Calculated properties

The (100) surface of Nb2Pd (space group Fmmm) (3.6 Å film) was studied in PBEsol+DMFT, where its maximum dynamically screened moment of a d shell in the paramagnetic state equals 0.231 Bohr magnetons, its instantaneous d-shell moment (maximum over sites) equals 1.812 Bohr magnetons and its m*/m_band equals 1.197.
TiCoPtCu (space group Pmmm) was studied in PBEsol+DMFT, where its maximum dynamically screened moment of a d shell in the paramagnetic state equals 0.077 Bohr magnetons and its instantaneous d-shell moment (maximum over sites) equals 1.591 Bohr magnetons.
Within PBEsol+DMFT, lithium chromium pyrophosphate (LiCrP₂O₇) (space group P2₁, #4) is found to have a maximum dynamically screened moment of a d shell in the paramagnetic state of 2.947 Bohr magnetons and an instantaneous d-shell moment (maximum over sites) of 3.072 Bohr magnetons.
VNb₃As₄Te₄ (space group C2, #5) was studied in PBEsol+DMFT, where its maximum dynamically screened moment of a d shell in the paramagnetic state equals 1.909 Bohr magnetons and its instantaneous d-shell moment (maximum over sites) equals 2.505 Bohr magnetons.
Sn substituting for Co in L21 AlCo₂Ta (sublattice concentration 1/16) was studied in PBEsol+DMFT, where its maximum dynamically screened moment of a d shell in the paramagnetic state equals 0.559 Bohr magnetons and its instantaneous d-shell moment (maximum over sites) equals 1.463 Bohr magnetons.
Co₂Cr₂VTa₃ (space group I4mm, #107) was studied in PBEsol+DMFT, where its maximum dynamically screened moment of a d shell in the paramagnetic state equals 0.402 Bohr magnetons, its instantaneous d-shell moment (maximum over sites) equals 1.885 Bohr magnetons and its m*/m_band equals 1.406.
Within PBEsol+DMFT, Pt substituting for Cu in sulvanite-type copper vanadium telluride (space group P-43m, #215) (sublattice concentration 1/12) is found to have a maximum dynamically screened moment of a d shell in the paramagnetic state of 0.141 Bohr magnetons and an instantaneous d-shell moment (maximum over sites) of 1.894 Bohr magnetons.
Within PBEsol+DMFT, Co substituting for Ru in Ru₂MnAs (space group Fm-3m, #225) (sublattice concentration 1/16) is found to have a maximum dynamically screened moment of a d shell in the paramagnetic state of 3.517 Bohr magnetons and an instantaneous d-shell moment (maximum over sites) of 3.680 Bohr magnetons.
Within PBEsol+DMFT, FeMn₃B₂C₂ (space group Pm, #6) is found to have a maximum dynamically screened moment of a d shell in the paramagnetic state of 1.972 Bohr magnetons and an instantaneous d-shell moment (maximum over sites) of 2.689 Bohr magnetons.
Within PBEsol+DMFT, a neutral Ni antisite on the In site in InNi₂Y (space group P6₃/mmc, #194) (supercell size: 32 atoms) is found to have a maximum dynamically screened moment of a d shell in the paramagnetic state of 0.174 Bohr magnetons and an instantaneous d-shell moment (maximum over sites) of 1.032 Bohr magnetons.
W3MoS5Te3 (space group Cm) was studied in PBEsol+DMFT, where its maximum dynamically screened moment of a d shell in the paramagnetic state equals 0.044 Bohr magnetons and its instantaneous d-shell moment (maximum over sites) equals 1.739 Bohr magnetons.
NbZrHfN₂ (space group R3m, #160) was studied in PBEsol+DMFT, where its maximum dynamically screened moment of a d shell in the paramagnetic state equals 0.090 Bohr magnetons and its instantaneous d-shell moment (maximum over sites) equals 1.682 Bohr magnetons.
A neutral Sn interstitial in Ti6Sn2O (space group P-3m1) (27-atom cell) was studied in PBEsol+DMFT, where its maximum dynamically screened moment of a d shell in the paramagnetic state equals 0.229 Bohr magnetons and its instantaneous d-shell moment (maximum over sites) equals 1.697 Bohr magnetons.
Bi₂Ti₆P (space group P-62m, #189) was studied in PBEsol+DMFT, where its maximum dynamically screened moment of a d shell in the paramagnetic state equals 0.225 Bohr magnetons, its instantaneous d-shell moment (maximum over sites) equals 1.687 Bohr magnetons and its m*/m_band equals 1.246.
Within PBEsol+DMFT, AlCoMn₂ (space group F-43m, #216) is found to have a maximum dynamically screened moment of a d shell in the paramagnetic state of 3.165 Bohr magnetons and an instantaneous d-shell moment (maximum over sites) of 3.419 Bohr magnetons.
Within PBEsol+DMFT, ordered Mn₂Co₃Si₀.₅Ge₀.₅ (space group Amm2, #38) is found to have a maximum dynamically screened moment of a d shell in the paramagnetic state of 3.509 Bohr magnetons and an instantaneous d-shell moment (maximum over sites) of 3.676 Bohr magnetons.
Al substituting for Nb in niobium monoxide (NbO) (space group Pm-3m, #221) (sublattice concentration 1/12) was studied in PBEsol+DMFT, where its maximum dynamically screened moment of a d shell in the paramagnetic state equals 0.122 Bohr magnetons and its instantaneous d-shell moment (maximum over sites) equals 1.580 Bohr magnetons.
LaRhSn (space group P31m) was studied in PBEsol+DMFT, where its maximum dynamically screened moment of a d shell in the paramagnetic state equals 0.040 Bohr magnetons and its instantaneous d-shell moment (maximum over sites) equals 1.175 Bohr magnetons.
CoTi₆S₂ (space group P-62m, #189) was studied in PBEsol+DMFT, where its maximum dynamically screened moment of a d shell in the paramagnetic state equals 0.137 Bohr magnetons, its instantaneous d-shell moment (maximum over sites) equals 1.630 Bohr magnetons and its m*/m_band equals 1.208.
A neutral Mo vacancy in ZnMoN2 (space group P63mc) (32-atom cell) was studied in PBEsol+DMFT, where its maximum dynamically screened moment of a d shell in the paramagnetic state equals 0.066 Bohr magnetons and its instantaneous d-shell moment (maximum over sites) equals 1.657 Bohr magnetons.
FeZn₂₆Se₂₇ (space group F-43m, #216) was studied in PBEsol+DMFT, where its maximum dynamically screened moment of a d shell in the paramagnetic state equals 3.837 Bohr magnetons and its instantaneous d-shell moment (maximum over sites) equals 3.864 Bohr magnetons.
CoRhP (space group P4/nmm, #129) was studied in PBEsol+DMFT, where its maximum dynamically screened moment of a d shell in the paramagnetic state equals 0.178 Bohr magnetons and its instantaneous d-shell moment (maximum over sites) equals 1.378 Bohr magnetons.
V3Ag4 (space group Fmmm) was studied in PBEsol+DMFT (remark: doubtful: the cells may differ in a second way, such as a distortion that only some of them made, so their differences needn't come from the stated change), where its maximum dynamically screened moment of a d shell in the paramagnetic state equals 1.645 Bohr magnetons, its instantaneous d-shell moment (maximum over sites) equals 2.543 Bohr magnetons and its m*/m_band equals 1.985.
alpha-copper(II) orthovanadate was studied in PBEsol+DMFT, where its maximum dynamically screened moment of a d shell in the paramagnetic state equals 0.839 Bohr magnetons and its instantaneous d-shell moment (maximum over sites) equals 0.942 Bohr magnetons.
Within PBEsol+DMFT, the (100) facet of AuV₂S₄ (space group Imm2, #44) (t_film = 4.7 Å) is found to have a maximum dynamically screened moment of a d shell in the paramagnetic state of 0.380 Bohr magnetons, an instantaneous d-shell moment (maximum over sites) of 1.829 Bohr magnetons and a m*/m_band of 1.338.
Within PBEsol+DMFT, Fe26Ir (space group Fm-3m) is found to have a maximum dynamically screened moment of a d shell in the paramagnetic state of 0.697 Bohr magnetons and an instantaneous d-shell moment (maximum over sites) of 1.962 Bohr magnetons.
The (100) facet of MnRbP (space group P4/nmm, #129) (t_film = 13.4 Å) was studied in PBEsol+DMFT, where its maximum dynamically screened moment of a d shell in the paramagnetic state equals 3.062 Bohr magnetons and its instantaneous d-shell moment (maximum over sites) equals 3.303 Bohr magnetons.
A neutral vacant Zr site (13-fold site) in CoZr₆As₂ (space group P31m, #157) (supercell size: 27 atoms) was studied in PBEsol+DMFT, where its maximum dynamically screened moment of a d shell in the paramagnetic state equals 0.139 Bohr magnetons and its instantaneous d-shell moment (maximum over sites) equals 1.469 Bohr magnetons.
A neutral vacant Ca site in FeCaSbO₅ (space group C2/c, #15) (supercell size: 32 atoms) was studied in PBEsol+DMFT, where its maximum dynamically screened moment of a d shell in the paramagnetic state equals 4.613 Bohr magnetons and its instantaneous d-shell moment (maximum over sites) equals 4.649 Bohr magnetons.
Within PBEsol+DMFT, neutral Li at an interstitial site in inverse spinel nickel aluminate (space group Imma, #74) (supercell size: 28 atoms) is found to have a maximum dynamically screened moment of a d shell in the paramagnetic state of 1.864 Bohr magnetons and an instantaneous d-shell moment (maximum over sites) of 1.902 Bohr magnetons.
Within PBEsol+DMFT, Ti substituting for Ga in chalcopyrite CuGaS2 (space group I-42d) (6.25% Ti) is found to have a maximum dynamically screened moment of a d shell in the paramagnetic state of 1.011 Bohr magnetons and an instantaneous d-shell moment (maximum over sites) of 1.559 Bohr magnetons.
Within PBEsol+DMFT, a neutral vacant Ti site in ordered TiTa₀.₅Nb₀.₅Co₆ (space group P4/mmm, #123) (supercell size: 32 atoms) is found to have a maximum dynamically screened moment of a d shell in the paramagnetic state of 0.473 Bohr magnetons and an instantaneous d-shell moment (maximum over sites) of 1.736 Bohr magnetons.